First-principles data

[transition-state theory on optB88-vdW//r2SCAN+rVV10] dried a-SiO2 substrate with strained Si exposed at the surface and free OH at 1.4 groups/nm², bis(ethylcyclopentadienyl)ruthenium adsorbed on a full inhibitor layer of (dimethylamino)trimethylsilane (bound by SiMe3(NMe2) → SiC3H9* + C2H6N*; 0.7 per nm²), 1.45 nm² cell (remark: not checked against measurements; one patch of a glass that a learned potential made; the slab has a lower form; with estimated vibrations): Arrhenius activation energy of molecular desorption (250 °C) = 1.24 eV, log10 of the rate constant of molecular desorption in s⁻¹ (150 °C) = 3.5, log10 of the rate constant of molecular desorption in s⁻¹ (250 °C) = 6.3, log10 of the rate constant of molecular desorption in s⁻¹ (350 °C) = 8.2
[transition-state theory on ωB97M-V//r2SCAN+rVV10] amorphous Si3N4 functionalized with fluorine at 4.3 atoms/nm² and NH at 4.3 groups/nm², tetrakis(ethylmethylamido)hafnium adsorbed, 1.16 nm² cell (remark: not checked against measurements; crowded by its periodic images; one patch of a glass that a learned potential made; the slab has a lower form): Arrhenius activation energy of molecular desorption (250 °C) = 1.34 eV, log10 of the rate constant of molecular desorption in s⁻¹ (150 °C) = 5.6, log10 of the rate constant of molecular desorption in s⁻¹ (250 °C) = 8.6, log10 of the rate constant of molecular desorption in s⁻¹ (350 °C) = 10.7, log10 of the rate constant of molecular desorption in s⁻¹ (450 °C) = 12.1
[transition-state theory on optB88-vdW//r2SCAN+rVV10] bare (111) face of copper, bis(ethylcyclopentadienyl)ruthenium adsorbed on a full inhibitor layer of butyl(dimethylamino)dimethylsilane (bound by SiMe2(nBu)(NMe2) → SiC8H20N* + ½ H2; 1.3 per nm²), less one molecule per cell,, 1.48 nm² cell (remark: not checked against measurements; with estimated vibrations): Arrhenius activation energy of molecular desorption (250 °C) = 1.12 eV, log10 of the rate constant of molecular desorption in s⁻¹ (150 °C) = 4.9, log10 of the rate constant of molecular desorption in s⁻¹ (250 °C) = 7.5, log10 of the rate constant of molecular desorption in s⁻¹ (350 °C) = 9.2
[transition-state theory on rev-vdW-DF2//r2SCAN+rVV10] model Ru native oxide: disordered RuO2 overlayer on Ru(0001), 3.8 OH per nm², bis(ethylcyclopentadienyl)ruthenium adsorbed on a full inhibitor layer of butylphosphonic acid (bound by BuPO3H2 + OH* → PC4H10O3* + H2O; 3.8 per nm²), less one molecule per cell,, 1.57 nm² cell (remark: not checked against measurements; its electronic state is in doubt; one patch of a glass that a learned potential made; the reference layer relaxed to a lower form; with estimated vibrations): Arrhenius activation energy of molecular desorption (250 °C) = 0.67 eV, log10 of the rate constant of molecular desorption in s⁻¹ (150 °C) = 10.3, log10 of the rate constant of molecular desorption in s⁻¹ (250 °C) = 11.8, log10 of the rate constant of molecular desorption in s⁻¹ (350 °C) = 12.8
[transition-state theory on rev-vdW-DF2//r2SCAN+rVV10] bare (110) face of tungsten, HfCl4 adsorbed on a full inhibitor layer of (dimethylamino)dimethyl(3,3,3-trifluoropropyl)silane (bound by SiMe2(C2H4CF3)(NMe2) → SiC6H13NF3* + CH3*; 1.3 per nm²), 1.48 nm² cell (remark: not checked against measurements; the inhibitors move aside, over an unknown barrier; with estimated vibrations): Arrhenius activation energy of molecular desorption (250 °C) = 1.51 eV, log10 of the rate constant of molecular desorption in s⁻¹ (150 °C) = 0.3, log10 of the rate constant of molecular desorption in s⁻¹ (250 °C) = 3.8, log10 of the rate constant of molecular desorption in s⁻¹ (350 °C) = 6.1
[transition-state theory on r2SCAN+rVV10] bare (111) face of iridium, (cyclopentadienyl)tris(dimethylamido)hafnium adsorbed, 1.02 nm² cell (remark: crowded by its periodic images; the adsorbed molecule has a nearly broken bond): Arrhenius activation energy of molecular desorption (250 °C) = 3.89 eV, log10 of the prefactor of molecular desorption in s⁻¹ (250 °C) = 22.6, log10 of the rate constant of molecular desorption in s⁻¹ (150 °C) = -23.8, log10 of the rate constant of molecular desorption in s⁻¹ (250 °C) = -15.0, log10 of the rate constant of molecular desorption in s⁻¹ (350 °C) = -8.9, log10 of the rate constant of molecular desorption in s⁻¹ (450 °C) = -4.6
[transition-state theory on r2SCAN+rVV10] hydroxylated monoclinic HfO2(-111), with 2.3 terminal OH and 2.3 bridging OH per nm², bis(ethylcyclopentadienyl)ruthenium adsorbed on a full inhibitor layer of (dimethylamino)trimethylsilane (bound by SiMe3(NMe2) + H* → SiC3H9* + C2H7N; 3.1 per nm²), less one molecule per cell,, 1.31 nm² cell (remark: not checked against measurements; the reference layer relaxed to a lower form; with estimated vibrations): Arrhenius activation energy of molecular desorption (250 °C) = 0.59 eV, log10 of the prefactor of molecular desorption in s⁻¹ (250 °C) = 18.2, log10 of the rate constant of molecular desorption in s⁻¹ (150 °C) = 11.2, log10 of the rate constant of molecular desorption in s⁻¹ (250 °C) = 12.5
[transition-state theory on HSE06-D3(BJ)//r2SCAN+rVV10] hydroxylated monoclinic ZrO2(-111), with 4.5 bridging OH per nm², carrying the product of O-H* + MoO2Br2 → O-MoO2Br* + HBr, H2 adsorbed, 1.33 nm² cell (remark: not checked against measurements): Arrhenius activation energy of molecular desorption (250 °C) = 0.10 eV, log10 of the rate constant of molecular desorption in s⁻¹ (150 °C) = 12.7, log10 of the rate constant of molecular desorption in s⁻¹ (250 °C) = 12.9, log10 of the rate constant of molecular desorption in s⁻¹ (350 °C) = 13.0, log10 of the rate constant of molecular desorption in s⁻¹ (450 °C) = 13.1
[transition-state theory on rev-vdW-DF2//r2SCAN+rVV10] hydroxylated rutile-type SnO2(110) with 4.7 μ1-OH and 4.7 μ2-OH per nm², tetrakis(dimethylamido)hafnium adsorbed on a full inhibitor layer of (dimethylamino)trimethylsilane (bound by SiMe3(NMe2) + H* → SiC3H9* + C2H7N; 2.3 per nm²), less one molecule per cell,, 1.29 nm² cell (remark: not checked against measurements; sensitive to the slab's thickness; with estimated vibrations): Arrhenius activation energy of molecular desorption (250 °C) = 0.89 eV, log10 of the rate constant of molecular desorption in s⁻¹ (150 °C) = 8.5, log10 of the rate constant of molecular desorption in s⁻¹ (250 °C) = 10.6, log10 of the rate constant of molecular desorption in s⁻¹ (350 °C) = 11.9
[transition-state theory on rev-vdW-DF2//r2SCAN+rVV10] Si0.5Ge0.5(100) whose mixed Si-Ge dimers bear OH on Si and H on Ge, on alternating sides of the row, bis(ethylcyclopentadienyl)ruthenium adsorbed, 1.22 nm² cell (remark: not checked against measurements; one random arrangement of the alloy): Arrhenius activation energy of molecular desorption (250 °C) = 0.78 eV, log10 of the rate constant of molecular desorption in s⁻¹ (150 °C) = 8.1, log10 of the rate constant of molecular desorption in s⁻¹ (250 °C) = 9.9, log10 of the rate constant of molecular desorption in s⁻¹ (350 °C) = 11.1, log10 of the rate constant of molecular desorption in s⁻¹ (450 °C) = 11.9
[transition-state theory on optB88-vdW//r2SCAN+rVV10] bare (0001) face of ruthenium, TiBr4 adsorbed on a full inhibitor layer of aniline (bound by aniline → C6H6N* + ½ H2; 1.9 per nm²), less one molecule per cell,, 1.57 nm² cell (remark: not checked against measurements; a better pose may have been missed; with estimated vibrations): Arrhenius activation energy of molecular desorption (400 °C) = 1.17 eV, log10 of the rate constant of molecular desorption in s⁻¹ (250 °C) = 6.2, log10 of the rate constant of molecular desorption in s⁻¹ (400 °C) = 8.7, log10 of the rate constant of molecular desorption in s⁻¹ (550 °C) = 10.3
[transition-state theory on r2SCAN+rVV10] F-covered TiN(111) with all sites of the next N plane occupied by F, tetrakis(ethylmethylamido)hafnium adsorbed, 0.93 nm² cell (remark: not checked against measurements; crowded by its periodic images): Arrhenius activation energy of molecular desorption (250 °C) = 0.88 eV, log10 of the prefactor of molecular desorption in s⁻¹ (250 °C) = 19.4, log10 of the rate constant of molecular desorption in s⁻¹ (150 °C) = 8.9, log10 of the rate constant of molecular desorption in s⁻¹ (250 °C) = 11.0, log10 of the rate constant of molecular desorption in s⁻¹ (350 °C) = 12.3
[transition-state theory on HSE06-D3(BJ)//r2SCAN+rVV10] amorphous MoO3 with an OH density of 4.1 nm⁻², as a model of native Mo oxide, tricarbonyl(trimethylenemethane)ruthenium adsorbed on a full inhibitor layer of butylphosphonic acid (bound by BuPO3H2 + OH* → PC4H10O3* + H2O; 3.4 per nm²), less one molecule per cell,, 1.46 nm² cell (remark: not checked against measurements; a structure isn't fully relaxed; one patch of a glass that a learned potential made; the reference layer relaxed to a lower form; with estimated vibrations): Arrhenius activation energy of molecular desorption (250 °C) = 0.48 eV, log10 of the rate constant of molecular desorption in s⁻¹ (150 °C) = 11.8, log10 of the rate constant of molecular desorption in s⁻¹ (250 °C) = 12.9
[transition-state theory on rev-vdW-DF2//r2SCAN+rVV10] bare (110) face of molybdenum, tris(tert-butoxy)(hydroxy)silane adsorbed on a full inhibitor layer of aniline (bound by aniline → C6H6N* + ½ H2; 2.6 per nm²), less one molecule per cell,, 1.54 nm² cell (remark: not checked against measurements; with estimated vibrations): Arrhenius activation energy of molecular desorption (250 °C) = 1.12 eV, log10 of the rate constant of molecular desorption in s⁻¹ (150 °C) = 6.3, log10 of the rate constant of molecular desorption in s⁻¹ (250 °C) = 8.9, log10 of the rate constant of molecular desorption in s⁻¹ (350 °C) = 10.6
[transition-state theory on rev-vdW-DF2//r2SCAN+rVV10] Si(110), with one H on each top Si atom, MoOCl4 adsorbed, 1.25 nm² cell (remark: not checked against measurements; an electron probably moves on adsorption): Arrhenius activation energy of molecular desorption (250 °C) = 0.50 eV, log10 of the rate constant of molecular desorption in s⁻¹ (150 °C) = 10.4, log10 of the rate constant of molecular desorption in s⁻¹ (250 °C) = 11.5, log10 of the rate constant of molecular desorption in s⁻¹ (350 °C) = 12.3, log10 of the rate constant of molecular desorption in s⁻¹ (450 °C) = 12.8
[transition-state theory on rev-vdW-DF2//r2SCAN+rVV10] clean TiC(100), tetrakis(dimethylamido)hafnium adsorbed on a full inhibitor layer of butanethiol (bound by BuSH → C4H9S* + H*; 2.5 per nm²), less one molecule per cell,, 1.21 nm² cell (remark: not checked against measurements; crowded by its periodic images; with estimated vibrations): Arrhenius activation energy of molecular desorption (250 °C) = 1.74 eV, log10 of the rate constant of molecular desorption in s⁻¹ (150 °C) = 1.7, log10 of the rate constant of molecular desorption in s⁻¹ (250 °C) = 5.7, log10 of the rate constant of molecular desorption in s⁻¹ (350 °C) = 8.4
[transition-state theory on optB88-vdW//r2SCAN+rVV10] OH-terminated a-WO3 (4.1 OH/nm²) as a model for tungsten native oxide, MoO2Cl2 adsorbed on a full inhibitor layer of butylphosphonic acid (bound by BuPO3H2 + OH* → PC4H10O3* + H2O; 1.4 per nm²), 1.46 nm² cell (remark: not checked against measurements; one patch of a glass that a learned potential made; with estimated vibrations): Arrhenius activation energy of molecular desorption (400 °C) = 0.71 eV, log10 of the rate constant of molecular desorption in s⁻¹ (250 °C) = 11.1, log10 of the rate constant of molecular desorption in s⁻¹ (400 °C) = 12.7
[transition-state theory on rev-vdW-DF2//r2SCAN+rVV10] amorphous Si2N2O slab bearing NH2 (1.7 nm⁻²), OH (3.4 nm⁻²) and NH (3.4 nm⁻²), MoCl5 adsorbed, 1.18 nm² cell (remark: not checked against measurements; includes a surface proton's move; one patch of a glass that a learned potential made; the slab has a lower form): Arrhenius activation energy of molecular desorption (250 °C) = 1.17 eV, log10 of the rate constant of molecular desorption in s⁻¹ (150 °C) = 4.7, log10 of the rate constant of molecular desorption in s⁻¹ (250 °C) = 7.4, log10 of the rate constant of molecular desorption in s⁻¹ (350 °C) = 9.2, log10 of the rate constant of molecular desorption in s⁻¹ (450 °C) = 10.5
[transition-state theory on optB88-vdW//r2SCAN+rVV10] bare a-Al2O3, tricarbonyl(trimethylenemethane)ruthenium adsorbed, 1.11 nm² cell (remark: not checked against measurements; one patch of a glass that a learned potential made; the adsorbed molecule has a nearly broken bond): Arrhenius activation energy of molecular desorption (250 °C) = 1.33 eV, log10 of the rate constant of molecular desorption in s⁻¹ (150 °C) = 2.3, log10 of the rate constant of molecular desorption in s⁻¹ (250 °C) = 5.3, log10 of the rate constant of molecular desorption in s⁻¹ (350 °C) = 7.4, log10 of the rate constant of molecular desorption in s⁻¹ (450 °C) = 8.8
[transition-state theory on optB88-vdW//r2SCAN+rVV10] bare Pt(111), MoO2Cl2 adsorbed on a full inhibitor layer of pyridine (bound by pyridine → C5H4N* + ½ H2; 4.2 per nm²), less one molecule per cell,, 1.67 nm² cell (remark: not checked against measurements; with estimated vibrations): Arrhenius activation energy of molecular desorption (400 °C) = 1.32 eV, log10 of the rate constant of molecular desorption in s⁻¹ (250 °C) = 4.6, log10 of the rate constant of molecular desorption in s⁻¹ (400 °C) = 7.5, log10 of the rate constant of molecular desorption in s⁻¹ (550 °C) = 9.3
[transition-state theory on optB88-vdW//r2SCAN+rVV10] a-InGaZnO4 (6.9 OH/nm²), tricarbonyl(2,3-dimethylbutadiene)ruthenium adsorbed, 1.16 nm² cell (remark: not checked against measurements; one patch of a glass that a learned potential made; the slab has a lower form): Arrhenius activation energy of molecular desorption (250 °C) = 0.91 eV, log10 of the rate constant of molecular desorption in s⁻¹ (150 °C) = 7.2, log10 of the rate constant of molecular desorption in s⁻¹ (250 °C) = 9.3, log10 of the rate constant of molecular desorption in s⁻¹ (350 °C) = 10.7, log10 of the rate constant of molecular desorption in s⁻¹ (450 °C) = 11.7
[transition-state theory on rev-vdW-DF2//r2SCAN+rVV10] clean CoSi2(111) surface with Si-Co-Si trilayer termination, tetrakis(dimethylamido)hafnium adsorbed on a full inhibitor layer of butanethiol (bound by BuSH → C4H9S* + H*; 3.6 per nm²), less one molecule per cell,, 1.10 nm² cell (remark: not checked against measurements; with estimated vibrations): Arrhenius activation energy of molecular desorption (250 °C) = 0.88 eV, log10 of the rate constant of molecular desorption in s⁻¹ (150 °C) = 8.6, log10 of the rate constant of molecular desorption in s⁻¹ (250 °C) = 10.6, log10 of the rate constant of molecular desorption in s⁻¹ (350 °C) = 12.0